First-principles data

1. Cd2Sn2AsP3 (space group C2), Se substituting for P (site 1 of 2), 8.33% Se: PBE calculated HOMO-LUMO gap 0.000 eV
2. trigonal ordered Mg0.5Zn0.5O (space group P3m1), copper-for-zinc substitution, 1 of 9 replaced: HSE06 calculated HOMO-LUMO gap 2.772 eV, net spin magnetisation per cell 1 μ_B, largest local spin magnetic moment μ_spin 0.789 μ_B
3. hexagonal ordered W0.5Mo0.5SSe (space group P-6m2), neutral fluorine interstitial, periodic cell with 24 atoms: GFN1-xTB (tight binding) calculated HOMO-LUMO gap 0.000 eV
4. monoclinic ordered Sn0.5Ge0.5Si2N4 (space group Pm), carbon-for-nitrogen substitution (site 3 of 8), 1 of 16 replaced: SCAN calculated HOMO-LUMO gap 1.446 eV
5. rhombohedral ordered In0.5Ga0.5As0.5Sb0.5 (space group R3m), titanium-for-indium substitution, 1 of 7 replaced: HSEsol calculated HOMO-LUMO gap 0.000 eV
6. trigonal ordered MoS0.25Se0.75Te (space group P3m1), bromine-for-tellurium substitution (site 4 of 4), 1 of 12 replaced: r2SCAN calculated HOMO-LUMO gap 0.000 eV
7. CuAu-I ordered In0.5Ga0.5As, germanium-for-arsenic substitution, 25% Ge doping: SCAN calculated HOMO-LUMO gap 0.000 eV
8. tsumoite (bismuth monotelluride): HSE06@PBE calculated HOMO-LUMO gap 0.150 eV
9. monoclinic TaNb2P3 (space group C2): r2SCAN calculated HOMO-LUMO gap 0.000 eV
10. orthorhombic ordered Hf0.25Zr0.5Ti0.25O2 (space group C222), nitrogen-for-oxygen substitution (next to 1 Hf and 2 Zr), 12.5% N doping: PBE0 calculated HOMO-LUMO gap 2.884 eV, net spin magnetisation per cell 1 μ_B, largest local spin magnetic moment μ_spin 0.540 μ_B
11. trigonal TiPb2S6 (space group P-3m1), nitrogen-for-sulfur substitution (site 1 of 3), 4.17% N doping: PBE+D3(BJ) calculated HOMO-LUMO gap 0.000 eV
12. rhombohedral lithium aluminum disulfide (LiAlS2) (space group R3m), neutral vacant aluminum site, periodic cell with 28 atoms: HSE06@PBE calculated HOMO-LUMO gap 1.481 eV, net spin magnetisation per cell 1 μ_B, largest local spin magnetic moment μ_spin 0.256 μ_B
13. antiperovskite Ca3SnO, hydrogen-for-oxygen substitution, 1 of 7 replaced: PBE+D3(BJ) calculated HOMO-LUMO gap 0.000 eV
14. rhombohedral carbon (C) (space group R-3m), substitutional boron (site 2 of 2), 1 of 64 replaced: optB86b-vdW calculated HOMO-LUMO gap 0.000 eV
15. trigonal ZrSn3Se8 (space group P-3m1): PBEsol calculated HOMO-LUMO gap 0.118 eV
16. rhombohedral cobalt carbonate (CoCO3) (space group R-3c): B3LYP calculated HOMO-LUMO gap 4.280 eV, largest local spin magnetic moment μ_spin 2.715 μ_B
17. Pb4S3Se (space group Pmmm), P substituting for Se, 1 in 4: PBEsol calculated HOMO-LUMO gap 0.000 eV
18. rhombohedral B2NP (space group R3m), germanium-for-boron substitution (next to 1 N), 1 of 14 replaced: PBEsol calculated HOMO-LUMO gap 0.000 eV
19. hexagonal SnMoS4 (space group P-6m2): PBE+D3(BJ) calculated HOMO-LUMO gap 0.110 eV
20. Ga2NP (space group P-4m2), O substituting for N, 1 in 8: MS2 calculated HOMO-LUMO gap 0.000 eV
21. GeSiCSn (space group P3m1), neutral Si vacancy (next to 1 C), 32-atom cell: r2SCAN+D3(BJ) calculated HOMO-LUMO gap 0.000 eV
22. TaNbP2 (space group Imm2), Hf substituting for Ta, 20% Hf: PBEsol calculated HOMO-LUMO gap 0.000 eV
23. trigonal CaCd2Sb2 (space group P-3m1), neutral vacant cadmium site, periodic cell with 30 atoms: PBE+D3(BJ) calculated HOMO-LUMO gap 0.000 eV
24. monoclinic Ge2Si (space group C2/m), neutral vacant germanium site (next to 3 Ge and 1 Si), +0.5% biaxial strain in the (001) plane (cubic {311}), 36-atom supercell: PBEsol calculated HOMO-LUMO gap 0.000 eV